[PBE+D3(BJ)] ordered SnS₁.₅Te₀.₅ (P3m1), (0001) biaxial strain, ε = +2.4%: lattice strain perpendicular to the (0001) planes = -2.032 %
[rSCAN] Ti₆BSi₂ (P6̄2m): D(E) averaged from about 0.2 eV below to about 0.2 eV above EF = 0.585 states/eV per atom
[AM05] Li2AuBi (F-43m): formation enthalpy = -0.41 eV atom⁻¹
[DFT (LDA)] PdNi₅Al₆ (C2/m): D(E) averaged from about 0.4 eV below to about 0.4 eV above EF = 0.404 states/eV per atom
[PBE+D3(BJ)] ordered MoReS₂.₅Se₁.₅ (Cm): d_min(Se–first shell) = 2.505 Å, longest Se–neighbour distance in the first coordination sphere = 2.541 Å
[DFT-PBEsol] LuYAl₂O₆ (R32), (101̄0) biaxial strain, ε = +0.5% (remark: doubtful: the cells may differ in a second way, such as a distortion that only some of them made, so their differences needn't come from the stated change): strain-induced change in total energy = 0.060 meV/atom, average in-plane stress (tensile positive) = 1.181 GPa
[DFT-PBEsol] SnPb3S4 (Pm-3m), on the lattice of SnPb3Se4 (remark: without LO-TO splitting): maximum zone-center phonon frequency (no LO-TO splitting) = 106 cm-1
[MACE-MPA-0+D3(BJ) (machine-learned potential)] ScGaO₃ (Pm3̄m) (remark: without LO-TO splitting): maximum zone-center phonon frequency (no LO-TO splitting) = 783 cm-1